Simulation summary

Calculations on tetragonal MgCd4O5 (I4/m, No. 87) (+2% axial strain along [100] at fixed cross-section) with hybrid DFT (HSE06) yield a mean NN distance of 2.242 angstrom, a shortest Mg nearest-neighbour distance of 2.164 angstrom and a longest Mg bond length in the first coordination shell of 2.318 angstrom.
Calculations on Y2Ir6Al (C2/m) with DFT (PBEsol) yield a density of states N(E) averaged over approximately E_F ± 0.2 eV of 0.719 states/eV per atom.
With DFT-LDA, we obtain for VPtS3Se (Pm) a net magnetic moment μ of 0.2 μB/atom.
With r2SCAN+D3(BJ)-ATM, we obtain for rhombohedral Cu2AlGaO4 (R-3m, No. 166) an electron effective mass m* of 0.57 m0.